Computed values

rearranged form of amorphous Si3N4 with NH2 and NH, recoil ejection of Si(NH2) from the surface, kick along the outward normal to the group Si(NH2) as a whole, which has 3 Si-N bonds to the surface and whose Si lies 2.25 Å below the highest atom, 1.16 nm² cell at 0 K by r2SCAN meta-GGA (remark: a learned potential made the glass) → mean length of its Si-N bonds to the surface (before the kick) 1.73 Å, Si-N bond length within the group (before the kick) 1.69 Å, mean N-H bond length within the group (before the kick) 1.01 Å, net Bader (AIM) charge on the group in the pre-recoil state 2.31 e, q(Si) of the kicked atom (Bader partitioning, before recoil) 3.06 e, average QTAIM charge of the N atoms directly bonded to it before the impulse -2.09 e